First-principles data

We ran r2SCAN+rVV10 on the reaction CH2* → CH* + H* (decomposition of an adsorbed fragment; the group's H moves to a surface Si atom that is two bonds from its site) bridging the two atoms of one dimer (Si and Si) on otherwise bare Si(001)-(2×1) (A = 2.36 nm² per surface cell) and found that its transition-state interatomic distance of the H–Si bond made in the reaction is 1.68 Å, its transition-state interatomic distance of the C–H bond broken in the reaction is 1.91 Å and its lower bound on the imaginary mode frequency at the first-order saddle point is 962 cm-1.